Simulation summary

| Crystal | Symmetry | Theory | Result |
|---|---|---|---|
| Ti$_5$As$_3$ | Pnma | PBEsol | plasma frequency along the a axis 1.6 eV; ħω_p,b 1.6 eV; ω$_p$ (E ∥ c) 1.5 eV |
| LuNi$_2$Ge$_2$ | I4/mmm | r2SCAN | plasma frequency along the a axis 4.5 eV; ω$_p$ (E ∥ c) 5.9 eV |
| MgCuSn | F$\bar{4}$3m | r2SCAN | plasma frequency ω$_p$ 7.1 eV; RMS Fermi speed 1.08 ×10⁶ m/s; electron–phonon coupling-weighted log-average phonon energy ħω_log 16 meV; Allen–Dynes root-mean-square phonon frequency ω$_2$ 19 meV; λ⟨(ħω)²⟩ 98 meV²; phonon energy at which the cumulative electron-phonon coupling λ(ω) reaches half its total 17 meV |
| CaRh6As4 | P-6m2 | r2SCAN | plasma frequency ω$_p$ 3.1 eV; RMS Fermi speed 0.34 ×10⁶ m/s; electron–phonon coupling-weighted log-average phonon energy ħω_log 15 meV; Allen–Dynes root-mean-square phonon frequency ω$_2$ 18 meV; λ⟨(ħω)²⟩ 160 meV²; phonon energy at which the cumulative electron-phonon coupling λ(ω) reaches half its total 16 meV |